{"compound": "tricobalt phosphide (Co3P)", "space_group": "P4/nmm", "method": "DFT (PBEsol)", "bulk modulus [GPa]": 242}
{"compound": "Mg30NiO32Sr", "space_group": "P4/mmm", "method": "Boltzmann equation in r²SCAN+U", "mean width of the phonons, as a share of their frequency, at 300 K by the Boltzmann equation in r2SCAN+U [%]": 1.05}
{"compound": "Hf3O8Sn", "space_group": "P2", "method": "Boltzmann equation in r²SCAN", "share of the lattice thermal conductivity that is tunnelling between modes at 300 K by the Boltzmann equation in r2SCAN [%]": 2.68, "ratio of the best direction's lattice thermal conductivity to the worst's at 300 K by the Boltzmann equation in r2SCAN": 1.55, "lattice thermal conductivity in r2SCAN at 300 K in the worst direction [W/(m K)]": 8.50, "mean width of the phonons, as a share of their frequency, at 300 K by the Boltzmann equation in r2SCAN [%]": 1.28, "mean lattice thermal conductivity at 300 K by the Boltzmann equation in r2SCAN [W/(m K)]": 11.41}
{"compound": "Al11O15N", "space_group": "P1", "method": "r²SCANh", "formation energy [eV/atom]": -3.16}